* LuCu2O4 in I41/a: r²SCAN energy of formation -1.89 eV per atom
* Li$_{3}$Ge$_{2}$Si$_{4}$N$_{9}$ in Cm: r²SCAN energy of formation -1.01 eV per atom